BaB2Se6 (Cmce) by r²SCAN → D_calc 4.55 g/cc, decomposition energy (negative if stable) 4 meV per atom, cohesion energy 3.98 eV per atom
Y2HgO4 (C2/m) by r²SCAN → D_calc 7.08 g/cc, decomposition energy (negative if stable) -16 meV per atom, cohesion energy 5.76 eV per atom
Ni2V4O9 (Cc) by r2SCAN+U → D_calc 5.20 g/cc, decomposition energy (negative if stable) 21 meV per atom
AcAs (Fm-3m) by r²SCAN → D_calc 7.50 g/cc, decomposition energy (negative if stable) -452 meV per atom, cohesion energy 4.98 eV per atom
Cu6MoO8 (R-3) by r2SCAN+U+rVV10 → D_calc 6.29 g/cc, decomposition energy (negative if stable) 88 meV per atom
Sr3Ga2O6 (C2/c) by r²SCAN → D_calc 3.84 g/cc, decomposition energy (negative if stable) 183 meV per atom, cohesion energy 5.04 eV per atom
ThFe2Co3 (Cmmm) by r²SCAN → D_calc 9.76 g/cc, decomposition energy (negative if stable) 150 meV per atom, cohesion energy 4.96 eV per atom, electronic DOS g(E_F) 0.71 per eV per atom
La4Zn2O (Pbam) by r²SCAN → D_calc 6.05 g/cc, decomposition energy (negative if stable) 197 meV per atom, cohesion energy 3.95 eV per atom, electronic DOS g(E_F) 0.76 per eV per atom
Zr4MoC5 (R-3m) by r²SCAN → D_calc 6.96 g/cc, decomposition energy (negative if stable) 53 meV per atom, cohesion energy 7.43 eV per atom, electronic DOS g(E_F) 0.24 per eV per atom
Pd4B (C2/c) by r²SCAN → D_calc 10.66 g/cc, decomposition energy (negative if stable) -4 meV per atom, cohesion energy 4.76 eV per atom, electronic DOS g(E_F) 0.28 per eV per atom
perovskite manganese metatitanate by r²SCAN → D_calc 4.90 g/cc, decomposition energy (negative if stable) 58 meV per atom, cohesion energy 6.06 eV per atom [observed: MnTiO3 (ilmenite, R-3): density 4.5 g/cm³]
Y2GaS (Cmcm) by r²SCAN → D_calc 5.16 g/cc, decomposition energy (negative if stable) 4 meV per atom, cohesion energy 5.05 eV per atom, electronic DOS g(E_F) 0.39 per eV per atom